Computed values

When a Ga atom (neighbours O at 1.79, 1.83, 1.86 and 1.94 Å; nearest metal Ga at 2.89 Å; 1.94 Å from the defect) at an O vacancy (charge +2; the missing O was bonded to 3 Ga; nearest metals Ga at 1.9 Å, Ga at 2.1 Å, Ga at 2.4 Å, Ga at 3.5 Å and Ga at 3.5 Å) in amorphous Ga2O3 is calculated with HSE06 on r²SCAN geometries (remark: such values missed their lab check; a learned potential made the glass), the gallium-71 quadrupolar coupling C_Q is 25.5 MHz and the η (EFG) is 0.54.